First-principles data

a-Ga2Hf2O7/gallium nitride by DFT-r2SCAN (remark: a learned potential made the glass) => gate dielectric density 7.171 g/cc, insulator's high-frequency relative permittivity ε_∞ 3.766
Au(001)/InP(001) interface with Be on the In site, at a coverage of 1.43 × 10¹⁴ atoms cm⁻² by DFT-r2SCAN (remark: an idealized interface; this method failed its lab check on Si and Ge) => site energy when replacing indium in the interior of InP, with the main interface site taken as zero 0.58 eV, energy at the In site in the seventh atomic layer of InP relative to the main interface site 0.41 eV, energy of the impurity replacing In in the third atomic layer of InP with respect to the main interface site 0.00 eV, ΔE vs. main interface site (In site, InP atomic layer 1) 0.30 eV
NbIr(110) [P4/mmm]/actinium(100) [Fm-3m] interface by r2SCAN+rVV10 => work of separation per unit area 2.87 J m⁻², shortest interfacial contact distance 2.83 angstrom, work function difference (NbIr minus Ac) 2.04 eV
AlGaN2(0001) covered by titanium phosphide by DFT-r2SCAN => interfacial energy 0.09 J m⁻²
a-Nb0.6Zr0.4O1.67N0.42/4H-SiC by r2SCAN with hybrid band edges (remark: a learned potential made the glass) => hole injection barrier 1.326 eV
P4/mmm NbRu(110) on I41/a SrAu2O4(112) by r2SCAN+rVV10 => shortest interfacial contact distance 1.87 angstrom, dipole potential step across the interface -1.35 eV
platinum(001)/magnesium gallate (001) stack by r2SCAN+rVV10 (remark: this method failed a lab check: a work of adhesion's change between two substrates) => interface separation energy 1.13 J m⁻², work of adhesion (limited to the metal's work of cohesion) 1.13 J m⁻², contact angle 123 degrees
Ir(001) on Pd2Si(0001) (Fe2P structure) by r2SCAN+rVV10 => interface separation energy 4.06 J m⁻², work of adhesion (limited to the metal's work of cohesion) 4.06 J m⁻², contact angle 82 degrees, interface distance d_int 1.64 angstrom
AlGaN2(0001) covered by Ti2AlN by DFT-r2SCAN => interfacial energy -1.97 J m⁻²
yttrium fluoride (010) [Pnma]/tungsten(110) [Im-3m] interface by r2SCAN+rVV10 (remark: this method missed its lab check) => total (electronic + ionic) out-of-plane dielectric constant of the film 8.96
LaRu2 on InP(110) by DFT-r2SCAN => interfacial energy -1.64 J m⁻²
Imma Zn2SnO4(010) [spinel (110)] on P21/c As2Se3(010) by r2SCAN+rVV10 with HSE06 band edges => barrier height for holes going from Zn2SnO4 to As2Se3 -1.62 eV, barrier height for electrons going from As2Se3 to Zn2SnO4 -0.77 eV
Bi2TeO6(010) [Cmce] on potassium triselenide (010) [Cmc21] by r2SCAN+rVV10 with HSE06 band edges => barrier height for holes going from Bi2TeO6 to K2Se3 -1.50 eV, barrier height for electrons going from K2Se3 to Bi2TeO6 -0.02 eV
thorium oxytelluride (001) [P4/nmm] on barium tritelluride (001) [P-421m] by r2SCAN+rVV10 with HSE06 band edges => barrier height for holes going from ThOTe to BaTe3 0.97 eV, barrier height for electrons going from BaTe3 to ThOTe 0.13 eV
CoGa(110) [Pm-3m]/indium phosphide (110) [F-43m] interface by r2SCAN+rVV10 (remark: this method failed a lab check: work of separation) => work of separation per unit area 1.79 J m⁻²
copper indium diselenide (103) [I-42d] on copper gallium telluride (103) [I-42d], fit 2 by r2SCAN+rVV10 with HSE06 band edges (remark: not checked against measurements) => barrier height for holes going from CuInSe2 to CuGaTe2 -0.45 eV, barrier height for electrons going from CuGaTe2 to CuInSe2 -0.90 eV
copper germanium selenide (010) [Cc] covered by tantalum nitride (10-11) [P-6m2] by r2SCAN+rVV10 with HSE06 band edges (remark: this method failed a lab check: a barrier's change between two metals on one substrate) => electron injection barrier 0.01 eV, hole injection barrier 0.47 eV
InGaAs2(001) covered by hafnium disilicide by r2SCAN with HSE06 band edges (remark: this method failed a lab check: a barrier's change between two contacts on one III–V crystal; this method failed a lab check: a barrier's change between two nitrides or other such compounds on Si or Ge) => electron injection barrier -0.15 eV, hole injection barrier 0.67 eV
β-Al1.25Ga0.75O3/β-Al0.75Ga1.25O3 on β-Al1.25In0.25Ga0.5O3(−201) by a dielectric-dependent hybrid + SOC (remark: this method failed a lab check: barrier for holes) => barrier height for holes going from β-Al1.25Ga0.75O3 to β-Al0.75Ga1.25O3 -0.159 eV
potassium fluoride (100) [Fm-3m]/zinc cyanamide (110) [I-42d] interface by r2SCAN+rVV10 => work of separation per unit area 0.33 J m⁻², shortest interfacial contact distance 1.97 angstrom, dipole potential step across the interface -0.89 eV
Pm-3m LuPd(110) on C2/c VS4(11-1) by r2SCAN+rVV10 (remark: this method failed a lab check: work of separation) => work of separation per unit area 2.96 J m⁻²
antimony(01-12)/1L gallium selenide junction by r2SCAN+rVV10 => energy per unit area to separate the interface into unrelaxed slabs 0.278 J m⁻², contact work function 4.199 eV, vacuum level shift on adding the 2D layer -0.115 eV
silicon(110) covered by PdSn3 by r2SCAN with HSE06 band edges (remark: this method failed its lab check) => electron injection barrier 0.70 eV, hole injection barrier 0.41 eV
3C-SiC(100) covered by Pd2As by r2SCAN with HSE06 band edges (remark: this method failed its lab check) => electron injection barrier 0.80 eV, hole injection barrier 1.42 eV